crystal	space group	case	method	remark	result
polar orthorhombic (Pca21) Hf0.5Zr0.5O2 with Al on 6.25% of the cation sites and Ta on 6.25% of the cation sites	-	at zero stress, single quasirandom Hf14Zr14Al2Ta2O64 supercell without domain walls, tensor axes: 1 long axis, 3 along P (P = 0 in fluorite)	r²SCAN	not checked against measurements	piezoelectric coefficient d33 -2.1 pm/V; piezoelectric coefficient d31 -8.5 pm/V; piezoelectric coefficient d32 -1.8 pm/V; piezoelectric coefficient d15 -7.5 pm/V; piezoelectric coefficient d24 8.9 pm/V; d33,f piezo coefficient of a clamped thin film (c-axis direction) -4.38 pm/V
tetragonal P42/nmc HfO2 with Ti substituting 12.5% of the cations	-	fully relaxed, single Hf28Ti4O64 SQS	r²SCAN+rVV10	the tetragonal cell is distorted, and is tetragonal only on average; the cell is held, and may deform if free; the atoms moved further after the cell was relaxed, which leaves some stress	effective polar optical phonon frequency 196 cm⁻¹
Si(001) surface with a 2×1 surface unit cell and Cl termination	-	reaction GeH4(g) + Cl* → H* + GeH3Cl(g) (exchange with a surface group; the two bonds swap partners) at a surface Ge atom next to Ge, periodic surface cell, 2.36 nm²	ωB97M-V//r²SCAN+rVV10	not checked against measurements	energy barrier measured from the adsorbed state 1.42 eV; energy of the transition state above the separated reactants 1.25 eV; ΔE‡_rev (adsorbed products) 1.40 eV; effective energy barrier including the desorption step (largest climb from any state to any later state) 1.42 eV
H12Si108 model of a-Si:H with 10% H	-	reaction Si-H + H2O → Si-OH + H2 of one molecule with one Si-H bond, at one 1.5 Å bond picked for a low transition state, with the attacked Si bonded to H at 1.50, Si at 2.32, Si at 2.37 and Si at 2.38 Å, and the leaving H to 1 Si	rev-vdW-DF2 on r²SCAN+rVV10 geometries	barely checked against measurements; a learned potential made the glass; other bonds change too; some cells of the glass have a lower form; probably about 0.2 eV too low, to judge by coupled cluster on molecules	saddle-point energy (isolated molecule + pristine glass taken as zero) 1.34 eV
cubic In2O3 (space group Ia-3) in which W replaces 3.12% of the In atoms (9.5×10²⁰ cm⁻³)	-	neutral dopant in a periodic supercell, site coordinated by 6 O, undoped r2SCAN lattice parameters, site symmetry 2, without SOC	r²SCAN	the same calculation in HSE06 missed its lab check; another form is close in energy, and other methods may prefer it	calculated doping-induced band gap change between the host-like band edges 0.062 eV
wurtzite-structure Al0.75Sc0.25N with 12.5% cation-site occupancy by titanium and 4.17% charge-compensating metal-site vacancies	-	no applied stress, one quasirandom Al28Sc12Ti6N48 supercell, lowest-energy route found for polarity inversion of 48 f.u., path unconstrained	HSE06 on r²SCAN+rVV10 geometries	the saddle is unconfirmed	calculated electronic band gap (at the transition state) 2.44 eV
one Ne atom on free-standing monolayer 1H-WS2 with two S vacancies, one in each face and as close as they can be	-	-	RPBE-D3(0) on r²SCAN+rVV10 geometries	r2SCAN+rVV10 missed its lab check on the few such cases measured	adsorption energy E_ads in the physisorbed state (negative when bound) -0.063 eV
Ba3CrN3	P63/m	r2SCAN-relaxed structure	r²SCAN + SOC	the structure isn't fully relaxed	Fermi velocity averaged over the Fermi surface 3.23 ×10⁵ m/s
cubic Y2O3	-	gallium substituting for yttrium, 8a site, CN = 6 (O), d_avg = 2.28 Å	r²SCAN with HSE06 band edges + a polaron self-interaction correction	the host's gap may be too narrow; the carriers probably lie mostly on the host's atoms	E(0/1+) - E_VBM 0.91 eV; E_CBM - E(0/1+) 4.75 eV
gas-phase DEA channel Mo(CO)(NH3) + e⁻ → Mo(CO)⁻ + NH3	-	-	B2GP-PLYP-D3(BJ)//ωB97X-D3(BJ)	not checked against measurements; a ground state's spin is unsure	0 K thermochemical limit for the reaction 0.39 eV
dissociation of gaseous W(CO)(N2) into W(N2) and CO	-	-	CCSD(T)//ωB97X-D3(BJ)	not checked against measurements; includes a large, rough spin-orbit shift; a ground state's spin is unsure	0 K bond dissociation energy 1.19 eV
amorphous Si3N4 surface with 4.3 NH2 nm⁻² and 4.3 NH nm⁻²	-	reaction OctPO3H2 → C8H18O3P* + H* (by O-H scission, opening one of the surface's Si-N bonds; OctPO3H2 = octylphosphonic acid), cell footprint 2.33 nm², gas pressure set to 10 Pa	transition-state theory on HSE06-D3(BJ)//r²SCAN+rVV10	r2SCAN+rVV10 missed its lab check on sticking probabilities; a higher saddle may lie on the way; its edge-sharing tetrahedra may be unusually reactive; one patch of a glass that a learned potential made; the slab has a lower form	base-10 logarithm of the unimolecular rate constant from the adsorbed state in s⁻¹ at 250 °C 10.7